Computed values

the gas-phase insertion CuCl + SiH2 → Cu(SiH2Cl) by collision theory for hard spheres 5 Å across (remark: not checked against measurements; no saddle was found, and the real rate may be far lower; may be far slower at low pressure) -> upper bound on log10(k∞/cm³ molecule⁻¹ s⁻¹) at 100 °C -9.3, upper bound on log10(k∞/cm³ molecule⁻¹ s⁻¹) at 200 °C -9.3, upper bound on log10(k∞/cm³ molecule⁻¹ s⁻¹) at 300 °C -9.2, upper bound on log10(k∞/cm³ molecule⁻¹ s⁻¹) at 400 °C -9.2
gas-phase reaction InF₃ + CH₃OH → In(CH₃O)F₂ + HF by collision-limit rate theory on ωB97M-V//ωB97X-D3(BJ) (remark: this method missed its lab check on rates; no saddle was found, and the real rate may be far lower) -> upper bound on log10(k∞/cm³ molecule⁻¹ s⁻¹) at 100 °C -12.8, upper bound on log10(k∞/cm³ molecule⁻¹ s⁻¹) at 200 °C -12.1, upper bound on log10(k∞/cm³ molecule⁻¹ s⁻¹) at 300 °C -11.6, upper bound on log10(k∞/cm³ molecule⁻¹ s⁻¹) at 400 °C -11.2
vapor-phase ligand metathesis of CuI with Zn(C₂H₅)₂ giving Cu(C₂H₅) and Zn(C₂H₅)I by collision-limit rate theory on CCSD(T)//ωB97X-D3(BJ) (remark: not checked against measurements; no saddle was found, and the real rate may be far lower) -> upper bound on log10(k∞/cm³ molecule⁻¹ s⁻¹) at 100 °C -10.0, upper bound on log10(k∞/cm³ molecule⁻¹ s⁻¹) at 200 °C -9.9, upper bound on log10(k∞/cm³ molecule⁻¹ s⁻¹) at 300 °C -9.8, upper bound on log10(k∞/cm³ molecule⁻¹ s⁻¹) at 400 °C -9.7
gas-phase reaction HfCp2Cl2 + Si(O)(OSiH3)2 → Hf(OSiCl(OSiH3)2)Cp2Cl, second reactant: a molecular model of a silanone, which is an Si=O; surface modeled: silica by collision theory for hard spheres 5 Å across (remark: not checked against measurements; no saddle was found, and the real rate may be far lower) -> upper bound on log10(k∞/cm³ molecule⁻¹ s⁻¹) at 100 °C -9.7, upper bound on log10(k∞/cm³ molecule⁻¹ s⁻¹) at 200 °C -9.6, upper bound on log10(k∞/cm³ molecule⁻¹ s⁻¹) at 300 °C -9.6, upper bound on log10(k∞/cm³ molecule⁻¹ s⁻¹) at 400 °C -9.5
vapor-phase ligand metathesis of In(CH₃)₃ with Al(CH₃)₂Cl giving In(CH₃)₂Cl and Al(CH₃)₃ by collision-limit rate theory on ωB97M-V//ωB97X-D3(BJ) (remark: not checked against measurements; no saddle was found, and the real rate may be far lower) -> upper bound on log10(k∞/cm³ molecule⁻¹ s⁻¹) at 100 °C -11.7, upper bound on log10(k∞/cm³ molecule⁻¹ s⁻¹) at 200 °C -11.3, upper bound on log10(k∞/cm³ molecule⁻¹ s⁻¹) at 300 °C -11.1, upper bound on log10(k∞/cm³ molecule⁻¹ s⁻¹) at 400 °C -10.9
vapor-phase ligand metathesis of Al(CH₃)₂Cl with Zn(C₂H₅)₂ giving Al(C₂H₅)(CH₃)₂ and Zn(C₂H₅)Cl by collision-limit rate theory on ωB97M-V//ωB97X-D3(BJ) (remark: not checked against measurements; no saddle was found, and the real rate may be far lower) -> upper bound on log10(k∞/cm³ molecule⁻¹ s⁻¹) at 100 °C -11.1, upper bound on log10(k∞/cm³ molecule⁻¹ s⁻¹) at 200 °C -10.7, upper bound on log10(k∞/cm³ molecule⁻¹ s⁻¹) at 300 °C -10.5, upper bound on log10(k∞/cm³ molecule⁻¹ s⁻¹) at 400 °C -10.3
gas-phase ligand exchange Al(CH3CH(CH3)O)(CH3)2 + AlH3 → AlH(CH3)2 + AlH2(CH3CH(CH3)O) by collision-limit rate theory on ωB97M-V//ωB97X-D3(BJ) (remark: not checked against measurements; no saddle was found, and the real rate may be far lower; the pair may be trapped as a complex) -> upper bound on log10(k∞/cm³ molecule⁻¹ s⁻¹) at 100 °C -9.5, upper bound on log10(k∞/cm³ molecule⁻¹ s⁻¹) at 200 °C -9.4, upper bound on log10(k∞/cm³ molecule⁻¹ s⁻¹) at 300 °C -9.4, upper bound on log10(k∞/cm³ molecule⁻¹ s⁻¹) at 400 °C -9.3
vapor-phase ligand metathesis of Al(C₂H₅)₃ with BH₃ giving AlH(C₂H₅)₂ and BH₂CH₂CH₃ by collision theory for hard spheres 5 Å across (remark: not checked against measurements; no saddle was found, and the real rate may be far lower; the pair may be trapped as a complex) -> upper bound on log10(k∞/cm³ molecule⁻¹ s⁻¹) at 100 °C -9.2, upper bound on log10(k∞/cm³ molecule⁻¹ s⁻¹) at 200 °C -9.2, upper bound on log10(k∞/cm³ molecule⁻¹ s⁻¹) at 300 °C -9.1, upper bound on log10(k∞/cm³ molecule⁻¹ s⁻¹) at 400 °C -9.1
the gas-phase ligand exchange TaF5 + BH3 → TaHF4 + BH2F by collision-limit rate theory on r2SCAN-D4//ωB97X-D3(BJ) (remark: not checked against measurements; no saddle was found, and the real rate may be far lower) -> upper bound on log10(k∞/cm³ molecule⁻¹ s⁻¹) at 100 °C -12.2, upper bound on log10(k∞/cm³ molecule⁻¹ s⁻¹) at 200 °C -11.3, upper bound on log10(k∞/cm³ molecule⁻¹ s⁻¹) at 300 °C -10.7, upper bound on log10(k∞/cm³ molecule⁻¹ s⁻¹) at 400 °C -10.3
gas-phase reaction Ru(cyclo[CHCHCHCHN])(EtCp) + SiF(OSiH3)3 → Ru(EtCp)F + Si(OSiH3)3(cyclo[NCHCHCHCH]), second reactant: a molecular model of a fluoride; surface modeled: silica by collision-limit rate theory on r2SCAN-D4//ωB97X-D3(BJ) (remark: not checked against measurements; no saddle was found, and the real rate may be far lower) -> upper bound on log10(k∞/cm³ molecule⁻¹ s⁻¹) at 100 °C -39.2, upper bound on log10(k∞/cm³ molecule⁻¹ s⁻¹) at 200 °C -32.6, upper bound on log10(k∞/cm³ molecule⁻¹ s⁻¹) at 300 °C -28.3, upper bound on log10(k∞/cm³ molecule⁻¹ s⁻¹) at 400 °C -25.3
vapor-phase ligand metathesis of HfF₄ with TiCl₄ giving HfClF₃ and TiCl₃F by collision-limit rate theory on ωB97M-V//ωB97X-D3(BJ) (remark: not checked against measurements; no saddle was found, and the real rate may be far lower) -> upper bound on log10(k∞/cm³ molecule⁻¹ s⁻¹) at 100 °C -9.7, upper bound on log10(k∞/cm³ molecule⁻¹ s⁻¹) at 200 °C -9.6, upper bound on log10(k∞/cm³ molecule⁻¹ s⁻¹) at 300 °C -9.6, upper bound on log10(k∞/cm³ molecule⁻¹ s⁻¹) at 400 °C -9.6
vapor-phase ligand metathesis of ScBr₃ with AlI₃ giving ScBr₂I and AlBrI₂ by collision-limit rate theory on r2SCAN-D4//ωB97X-D3(BJ) (remark: not checked against measurements; no saddle was found, and the real rate may be far lower; the pair may be trapped as a complex) -> upper bound on log10(k∞/cm³ molecule⁻¹ s⁻¹) at 100 °C -9.8, upper bound on log10(k∞/cm³ molecule⁻¹ s⁻¹) at 200 °C -9.8, upper bound on log10(k∞/cm³ molecule⁻¹ s⁻¹) at 300 °C -9.7, upper bound on log10(k∞/cm³ molecule⁻¹ s⁻¹) at 400 °C -9.7
vapor-phase ligand metathesis of ScCl₃ with Al(CH₃)₃ giving Sc(CH₃)Cl₂ and Al(CH₃)₂Cl by collision-limit rate theory on CCSD(T)//ωB97X-D3(BJ) (remark: not checked against measurements; no saddle was found, and the real rate may be far lower; the pair may be trapped as a complex) -> upper bound on log10(k∞/cm³ molecule⁻¹ s⁻¹) at 100 °C -14.5, upper bound on log10(k∞/cm³ molecule⁻¹ s⁻¹) at 200 °C -13.1, upper bound on log10(k∞/cm³ molecule⁻¹ s⁻¹) at 300 °C -12.2, upper bound on log10(k∞/cm³ molecule⁻¹ s⁻¹) at 400 °C -11.5
vapor-phase ligand metathesis of TiI₄ with AlCl₃ giving TiClI₃ and AlCl₂I by collision-limit rate theory on PBE0-D3(BJ)//ωB97X-D3(BJ) (remark: not checked against measurements; no saddle was found, and the real rate may be far lower) -> upper bound on log10(k∞/cm³ molecule⁻¹ s⁻¹) at 100 °C -9.7, upper bound on log10(k∞/cm³ molecule⁻¹ s⁻¹) at 200 °C -9.6, upper bound on log10(k∞/cm³ molecule⁻¹ s⁻¹) at 300 °C -9.6, upper bound on log10(k∞/cm³ molecule⁻¹ s⁻¹) at 400 °C -9.6
vapor-phase ligand metathesis of Al(CH₃)₂Cl with AlH₃ giving AlH(CH₃)₂ and AlH₂Cl by collision-limit rate theory on ωB97M-V//ωB97X-D3(BJ) (remark: not checked against measurements; no saddle was found, and the real rate may be far lower; the pair may be trapped as a complex) -> upper bound on log10(k∞/cm³ molecule⁻¹ s⁻¹) at 100 °C -10.1, upper bound on log10(k∞/cm³ molecule⁻¹ s⁻¹) at 200 °C -9.8, upper bound on log10(k∞/cm³ molecule⁻¹ s⁻¹) at 300 °C -9.6, upper bound on log10(k∞/cm³ molecule⁻¹ s⁻¹) at 400 °C -9.5
the gas-phase insertion Al(CH3)2Cl + SiCl2 → Al(SiCl3)(CH3)2 by collision-limit rate theory on ωB97M-V//ωB97X-D3(BJ) (remark: this method missed its lab check on rates; no saddle was found, and the real rate may be far lower; may be far slower at low pressure) -> upper bound on log10(k∞/cm³ molecule⁻¹ s⁻¹) at 100 °C -9.5, upper bound on log10(k∞/cm³ molecule⁻¹ s⁻¹) at 200 °C -9.5, upper bound on log10(k∞/cm³ molecule⁻¹ s⁻¹) at 300 °C -9.7, upper bound on log10(k∞/cm³ molecule⁻¹ s⁻¹) at 400 °C -10.2
vapor-phase ligand metathesis of HfI₄ with AlH₃ giving HfHI₃ and AlH₂I by collision-limit rate theory on PW6B95-D3(BJ)//ωB97X-D3(BJ) (remark: not checked against measurements; no saddle was found, and the real rate may be far lower) -> upper bound on log10(k∞/cm³ molecule⁻¹ s⁻¹) at 100 °C -13.7, upper bound on log10(k∞/cm³ molecule⁻¹ s⁻¹) at 200 °C -12.3, upper bound on log10(k∞/cm³ molecule⁻¹ s⁻¹) at 300 °C -11.3, upper bound on log10(k∞/cm³ molecule⁻¹ s⁻¹) at 400 °C -10.7
gas-phase reaction Al(C₂H₅)₃ + HCOOH → Al(C₂H₅)₂(HCOO) + C₂H₆ by collision theory for hard spheres 5 Å across (remark: not checked against measurements; no saddle was found, and the real rate may be far lower) -> upper bound on log10(k∞/cm³ molecule⁻¹ s⁻¹) at 100 °C -9.4, upper bound on log10(k∞/cm³ molecule⁻¹ s⁻¹) at 200 °C -9.4, upper bound on log10(k∞/cm³ molecule⁻¹ s⁻¹) at 300 °C -9.3, upper bound on log10(k∞/cm³ molecule⁻¹ s⁻¹) at 400 °C -9.3
TaI₅ + SiF₂ → Ta(SiF₂I)I₄ (insertion, gas phase) by collision theory for hard spheres 5 Å across (remark: not checked against measurements; no saddle was found, and the real rate may be far lower; may be far slower at low pressure) -> upper bound on log10(k∞/cm³ molecule⁻¹ s⁻¹) at 100 °C -9.5, upper bound on log10(k∞/cm³ molecule⁻¹ s⁻¹) at 200 °C -9.5, upper bound on log10(k∞/cm³ molecule⁻¹ s⁻¹) at 300 °C -9.5, upper bound on log10(k∞/cm³ molecule⁻¹ s⁻¹) at 400 °C -9.4
SiH₂I₂ + SiH₂ → SiH₃SiHI₂ (insertion, gas phase) by collision theory for hard spheres 5 Å across (remark: not checked against measurements; no saddle was found, and the real rate may be far lower; may be far slower at low pressure) -> upper bound on log10(k∞/cm³ molecule⁻¹ s⁻¹) at 100 °C -9.4, upper bound on log10(k∞/cm³ molecule⁻¹ s⁻¹) at 200 °C -9.3, upper bound on log10(k∞/cm³ molecule⁻¹ s⁻¹) at 300 °C -9.3, upper bound on log10(k∞/cm³ molecule⁻¹ s⁻¹) at 400 °C -9.2
the gas-phase protolysis CuCl + (CH3)2NNH2 → Cu(CH3N(CH3)NH) + HCl by collision-limit rate theory on CCSD(T)//ωB97X-D3(BJ) (remark: the same calculation in ωB97M-V missed its lab check on rates; no saddle was found, and the real rate may be far lower; the pair may be trapped as a complex) -> upper bound on log10(k∞/cm³ molecule⁻¹ s⁻¹) at 100 °C -24.6, upper bound on log10(k∞/cm³ molecule⁻¹ s⁻¹) at 200 °C -21.4, upper bound on log10(k∞/cm³ molecule⁻¹ s⁻¹) at 300 °C -19.4, upper bound on log10(k∞/cm³ molecule⁻¹ s⁻¹) at 400 °C -17.9
the gas-phase ligand exchange TiBr4 + BH3 → TiHBr3 + BH2Br by collision-limit rate theory on ωB97M-V//ωB97X-D3(BJ) (remark: not checked against measurements; no saddle was found, and the real rate may be far lower) -> upper bound on log10(k∞/cm³ molecule⁻¹ s⁻¹) at 100 °C -17.9, upper bound on log10(k∞/cm³ molecule⁻¹ s⁻¹) at 200 °C -15.7, upper bound on log10(k∞/cm³ molecule⁻¹ s⁻¹) at 300 °C -14.2, upper bound on log10(k∞/cm³ molecule⁻¹ s⁻¹) at 400 °C -13.1
gas-phase reaction RhCl(CO)₂ + CH₃OH → Rh(CH₃O)(CO)₂ + HCl by collision-limit rate theory on CCSD(T)//ωB97X-D3(BJ) (remark: the same calculation in ωB97M-V missed its lab check on rates; no saddle was found, and the real rate may be far lower) -> upper bound on log10(k∞/cm³ molecule⁻¹ s⁻¹) at 100 °C -20.4, upper bound on log10(k∞/cm³ molecule⁻¹ s⁻¹) at 200 °C -18.2, upper bound on log10(k∞/cm³ molecule⁻¹ s⁻¹) at 300 °C -16.7, upper bound on log10(k∞/cm³ molecule⁻¹ s⁻¹) at 400 °C -15.7
vapor-phase ligand metathesis of AlF₃ with TiCl₄ giving AlClF₂ and TiCl₃F by collision-limit rate theory on ωB97M-V//ωB97X-D3(BJ) (remark: not checked against measurements; no saddle was found, and the real rate may be far lower) -> upper bound on log10(k∞/cm³ molecule⁻¹ s⁻¹) at 100 °C -9.5, upper bound on log10(k∞/cm³ molecule⁻¹ s⁻¹) at 200 °C -9.5, upper bound on log10(k∞/cm³ molecule⁻¹ s⁻¹) at 300 °C -9.5, upper bound on log10(k∞/cm³ molecule⁻¹ s⁻¹) at 400 °C -9.4
gas-phase reaction MoCl5 + Si(OSiH3)3 → MoCl4 + SiCl(OSiH3)3, second reactant: a molecular model of an E′ centre, which is a threefold Si with an unpaired electron; surface modeled: silica by collision theory for hard spheres 5 Å across (remark: not checked against measurements; no saddle was found, and the real rate may be far lower) -> upper bound on log10(k∞/cm³ molecule⁻¹ s⁻¹) at 100 °C -9.7, upper bound on log10(k∞/cm³ molecule⁻¹ s⁻¹) at 200 °C -9.6, upper bound on log10(k∞/cm³ molecule⁻¹ s⁻¹) at 300 °C -9.6, upper bound on log10(k∞/cm³ molecule⁻¹ s⁻¹) at 400 °C -9.5
gas-phase reaction ScCl₃ + HI → ScCl₂I + HCl by collision-limit rate theory on CCSD(T)//ωB97X-D3(BJ) (remark: the same calculation in ωB97M-V missed its lab check on rates; no saddle was found, and the real rate may be far lower) -> upper bound on log10(k∞/cm³ molecule⁻¹ s⁻¹) at 100 °C -10.5, upper bound on log10(k∞/cm³ molecule⁻¹ s⁻¹) at 200 °C -10.2, upper bound on log10(k∞/cm³ molecule⁻¹ s⁻¹) at 300 °C -10.0, upper bound on log10(k∞/cm³ molecule⁻¹ s⁻¹) at 400 °C -9.9
gas-phase protolysis Co(tmeda)Cl2 + N2H4 → Co(NH2NH)(tmeda)Cl + HCl, tmeda: tetramethylethylenediamine by collision-limit rate theory on r2SCAN-D4//ωB97X-D3(BJ) (remark: the same calculation in ωB97M-V missed its lab check on rates; no saddle was found, and the real rate may be far lower) -> upper bound on log10(k∞/cm³ molecule⁻¹ s⁻¹) at 100 °C -25.9, upper bound on log10(k∞/cm³ molecule⁻¹ s⁻¹) at 200 °C -22.5, upper bound on log10(k∞/cm³ molecule⁻¹ s⁻¹) at 300 °C -20.3, upper bound on log10(k∞/cm³ molecule⁻¹ s⁻¹) at 400 °C -18.7
the gas-phase ligand exchange ScCl3 + SiH(CH3)3 → ScHCl2 + SiCl(CH3)3 by collision-limit rate theory on r2SCAN-D4//ωB97X-D3(BJ) (remark: not checked against measurements; no saddle was found, and the real rate may be far lower) -> upper bound on log10(k∞/cm³ molecule⁻¹ s⁻¹) at 100 °C -24.7, upper bound on log10(k∞/cm³ molecule⁻¹ s⁻¹) at 200 °C -21.3, upper bound on log10(k∞/cm³ molecule⁻¹ s⁻¹) at 300 °C -19.0, upper bound on log10(k∞/cm³ molecule⁻¹ s⁻¹) at 400 °C -17.4
gas-phase reaction RhCl₃ + CH₃OH → Rh(CH₃O)Cl₂ + HCl by collision-limit rate theory on PW6B95-D3(BJ)//ωB97X-D3(BJ) (remark: the same calculation in ωB97M-V missed its lab check on rates; no saddle was found, and the real rate may be far lower; a ground state's spin is unsure) -> upper bound on log10(k∞/cm³ molecule⁻¹ s⁻¹) at 100 °C -12.6, upper bound on log10(k∞/cm³ molecule⁻¹ s⁻¹) at 200 °C -12.0, upper bound on log10(k∞/cm³ molecule⁻¹ s⁻¹) at 300 °C -11.6, upper bound on log10(k∞/cm³ molecule⁻¹ s⁻¹) at 400 °C -11.4
Ni(CH2CHCH2)Cp + AlH(CH₃)₂ → NiHCp + Al(CH₂CHCH₂)(CH₃)₂ (ligand exchange, gas phase) by collision-limit rate theory on r2SCAN-D4//ωB97X-D3(BJ) (remark: not checked against measurements; no saddle was found, and the real rate may be far lower; needs a change of spin, so may be far slower) -> common logarithm of an upper bound on the second-order rate constant in cm³/molecule/s (100 °C, triplet reaction path, infinite-pressure limit) -23.7, common logarithm of an upper bound on the second-order rate constant in cm³/molecule/s (200 °C, triplet reaction path, infinite-pressure limit) -20.2, common logarithm of an upper bound on the second-order rate constant in cm³/molecule/s (300 °C, triplet reaction path, infinite-pressure limit) -17.9, common logarithm of an upper bound on the second-order rate constant in cm³/molecule/s (400 °C, triplet reaction path, infinite-pressure limit) -16.3
protolysis reaction ScCl₃(g) + CH₃CH(CH₃)OH(g) → Sc(CH₃CH(CH₃)O)Cl₂(g) + HCl(g) by collision-limit rate theory on r2SCAN-D4//ωB97X-D3(BJ) (remark: the same calculation in ωB97M-V missed its lab check on rates; no saddle was found, and the real rate may be far lower; the pair may be trapped as a complex) -> upper bound on log10(k∞/cm³ molecule⁻¹ s⁻¹) at 100 °C -11.6, upper bound on log10(k∞/cm³ molecule⁻¹ s⁻¹) at 200 °C -11.3, upper bound on log10(k∞/cm³ molecule⁻¹ s⁻¹) at 300 °C -11.2, upper bound on log10(k∞/cm³ molecule⁻¹ s⁻¹) at 400 °C -11.0
the gas-phase ligand exchange Ni(acac)2 + AlCl3 → Ni(acac)Cl + Al(acac)Cl2, acac: acetylacetonate by collision theory for hard spheres 5 Å across (remark: not checked against measurements; no saddle was found, and the real rate may be far lower) -> upper bound on log10(k∞/cm³ molecule⁻¹ s⁻¹) at 100 °C -9.6, upper bound on log10(k∞/cm³ molecule⁻¹ s⁻¹) at 200 °C -9.6, upper bound on log10(k∞/cm³ molecule⁻¹ s⁻¹) at 300 °C -9.5, upper bound on log10(k∞/cm³ molecule⁻¹ s⁻¹) at 400 °C -9.5